When diffusion of Si along the Σ9 (221)[1-10] symmetric tilt grain boundary of fcc Ir is calculated with PBEsol (remark: the same calculation in r2SCAN missed its lab check), the migration barrier of the pair of substitutional Si and a vacancy on Ir sites (along [1-10]) is 1.49 eV, the migration barrier of the pair of substitutional Si and a vacancy on Ir sites (along [11-4]) is 1.85 eV, the migration barrier of the Si interstitial or interstitialcy (along [1-10]) is 1.01 eV and the migration barrier of the Si interstitial or interstitialcy (along [11-4]) is 4.11 eV.